Calculations on a Si dangling bond with two Ge back bonds and one O back bond near the interface between a HfO$_2$/SiO$_2$ stack and Si$_{0.75}$Ge$_{0.25}$(001) strained to the Si lattice constant (0.4 Å into the Si0.75Ge0.25 from interface 4, the lower (001) face of Si0.75Ge0.25 against SiO2, total charge 0, reaction: Si• + HF → Si-F + H) with LC-ωPBE (remark: one path at one site in one model; the released atom ends up bonded, not free; an end point may not be fully relaxed; not checked against measurements) yield a final-state energy relative to the isolated neutral dangling bond and gas-phase HF of -1.91 eV.